O vacancy in the interface region of SiO2 on Si(001), model 3, 5.6 Å into the amorphous SiO2 from interface 1, at a site bonded to 2 Si by HSE06 (remark: one site in one model; a metastable level; not converged with the cell's size; this method missed its lab check) => Fermi energy relative to the Si VBM at which charge states +2 and +1 are equally stable 0.08 eV, EC − Et (+2/+1, Si) 1.05 eV, (+2/+1) charge transition level above the VBM of amorphous SiO2 3.85 eV, conduction band minimum of amorphous SiO2 minus the (+2/+1) charge transition level 3.62 eV
an O vacancy near the interface of HfO2/SiO2 on Si(001), 2.7 Å into the amorphous SiO2 from interface 2, the first interface of SiO2 with HfO2, at a site bonded to 2 Si by HSE06 (remark: one site in one model; one charge is only metastable; not converged with the cell's size; this method missed its lab check) => Fermi energy relative to the Si VBM at which charge states +2 and 0 are equally stable -0.01 eV, EC − Et (+2/0, Si) 1.13 eV, (+2/0) charge transition level above the VBM of amorphous SiO2 3.69 eV, conduction band minimum of amorphous SiO2 minus the (+2/0) charge transition level 3.78 eV, (+2/0) charge transition level above the VBM of amorphous HfO2 3.19 eV, conduction band minimum of amorphous HfO2 minus the (+2/0) charge transition level 2.36 eV